1. D03 Fe3Ge, -1.2% uniaxial strain along [111]: MACE-MPA-0 (machine-learned potential) strain energy Es 1.632 meV/atom, uniaxial stress (+ tensile, − compressive) -3.691 GPa
2. Y3PtAl3Sn2 in P-62m: MACE-MPA-0 (machine-learned potential) average volume per atom 22.3 Å³ per atom
3. Au2SiSb in R3m, on the lattice of Au2GaSb: HSE06 electronic DOS in a window of about ±0.2 eV centered on the Fermi energy 0.411 states/eV per atom, average band velocity magnitude at EF 9.780 10⁵ m/s
4. Hf4NiGa in I422: r2SCAN phonon-limited basal-plane resistivity at 300 K 190.1 μΩ cm, 300 K lattice-scattering resistivity along c 49.28 μΩ cm, electron-phonon coupling strength λ 0.871, average distance an electron travels between collisions at 300 K 1.796 nm
5. calcium orthogermanate in Ama2: PBE0 calculated energy band gap 6.00 eV
6. chromium(III) fluoride in R-3c: mTASK magnetic moment 0.75 μ_B/atom
7. BaSnZr2O6 in Imm2: rSCAN electron effective mass m* 0.66 m_0
8. ZrIrP in F-43m: RPA@r2SCAN formation energy per atom -0.94 eV per atom
9. Hf2TiN2 in R-3m: rev-vdW-DF2 electronic DOS in a window of about ±0.2 eV centered on the Fermi energy 0.500 states/eV per atom
10. RbK2ScBr6 in R3: B1WC calculated minimum direct band gap 4.934 eV
11. CdGe4Te5 in I4/mmm, on the lattice of CdSn4Te5: PBEsol (remark: without LO-TO splitting) top zone-centre optical mode 135 cm^-1
12. KCl2F in P4/mmm: PBEsol formation energy per atom -1.43 eV per atom